First-principles data

At the LAK on r2SCAN geometries level, an O atom (bonded to 3 In and 1 Zn; 3.32 Å from the defect) at an O vacancy (charge +2; the missing O was bonded to 3 In and 1 Ga; nearest metals Ga at 2.1 Å, In at 2.5 Å, In at 2.5 Å, In at 2.7 Å and In at 3.3 Å) in amorphous mixed oxide of indium, gallium and zinc in the atomic proportions 3:1:1 (remark: such values missed their lab check; a learned potential made the glass) shows a quadrupole coupling C_Q of ¹⁷O of 2.52 MHz.